| compound | space group | functional | long-wavelength refractive index | electronic part of the relative permittivity (ε_el) | n at 589 nm | long-wavelength refractive-index anisotropy | birefringence Δn at 589 nm | Abbe number |
|---|---|---|---|---|---|---|---|---|
| La2(HPO3)3·H2O | No. 15 | r2SCAN shifted to the HSE06 gap | 1.66 | 2.74 | 1.67 | 0.019 | 0.020 | 69 |